compound & space group & functional & computed band gap [eV] \\
\hline
monoclinic zirconium molybdenum oxide ZrMo2O8 & C2/m, No. 12 & HSE06 & 4.29 \\